DFT results

Q: What does r2SCAN+D4 give for HfTi4Se10 (P-3m1, No. 164)?
A: The width of the photon-energy interval showing hyperbolic behaviour is 0.00 eV, the chroma C* is 14, the lightness index L* is 69, the CIELAB red–green component is 3, the colour coordinate b* is 14 and the solar absorptance of a flat surface is 60 %.

Task: estimate the r2SCAN result for HfTa3C2 (P-3m1).
Answer: width of the photon-energy interval showing hyperbolic behaviour 0.00 eV, chroma C* 3, lightness index L* 74, CIELAB red–green component 1, colour coordinate b* 3 and smallest principal plasma frequency ħω_p 2.84 eV

Q: What does r2SCAN give for ZrNbSb (I4/mmm, No. 139)?
A: The width of the photon-energy interval showing hyperbolic behaviour is 0.00 eV, the lightness index L* is 78.7, the CIELAB red–green component is -1, the smallest principal plasma frequency ħω_p is 2.82 eV, the ratio of the two largest principal plasma energies (smaller/larger) is 1 and the solar absorptance of a flat surface is 44 %.

Task: estimate the r2SCAN result for Ni6ZnSn (Fm-3m, No. 225).
Answer: width of the photon-energy interval showing hyperbolic behaviour 0.00 eV, chroma C* 11, lightness index L* 85, CIELAB red–green component -3, colour coordinate b* 10 and smallest principal plasma frequency ħω_p 3.74 eV

Q: What does r2SCAN+rVV10 give for Ni8P3 (R-3c)?
A: The width of the photon-energy interval showing hyperbolic behaviour is 0.00 eV, the chroma C* is 10, the lightness index L* is 80, the CIELAB red–green component is -1, the colour coordinate b* is 10 and the smallest principal plasma frequency ħω_p is 1.32 eV.

Q: What does r2SCAN give for TaNb3In2C2 (P3m1, No. 156)?
A: The width of the photon-energy interval showing hyperbolic behaviour is 0.00 eV, the chroma C* is 5, the lightness index L* is 73.8, the CIELAB red–green component is 2, the colour coordinate b* is -4 and the smallest principal plasma frequency ħω_p is 3.10 eV.

Q: What does r2SCAN give for Hg7In (Fm-3m, No. 225)?
A: The width of the photon-energy interval showing hyperbolic behaviour is 0.00 eV, the chroma C* is 7, the lightness index L* is 83, the CIELAB red–green component is -3, the colour coordinate b* is -7 and the smallest principal plasma frequency ħω_p is 5.07 eV.

Task: estimate the r2SCAN result for BaMg6Zn2 (P4/mmm, No. 123).
Answer: width of the photon-energy interval showing hyperbolic behaviour 0.00 eV, chroma C* 6, lightness index L* 90, CIELAB red–green component -1, colour coordinate b* -6 and smallest principal plasma frequency ħω_p 4.99 eV